Computed values

ωB97X-D3(BJ) run on the reactant complex of the gas-phase ligand exchange Cu(hfac)(cod) + BH3 → CuH(cod) + BH2OC(CF3)(CHC(CF3)(O)), singlet; cod: 1,5-cyclooctadiene, hfac: hexafluoroacetylacetonate finished: distance between the Cu and O atoms whose bond is broken in the reaction = 2.04 Å, Mayer bond order (MBO) of the Cu–O bond cleaved during the reaction = 0.55, distance between the B and H atoms whose bond is broken in the reaction = 1.22 Å, Mayer bond order (MBO) of the B–H bond cleaved during the reaction = 0.91, Cu–H separation for the bond created by the reaction = 2.68 Å, Cu-H Mayer bond order (bond formed by the reaction) = 0.03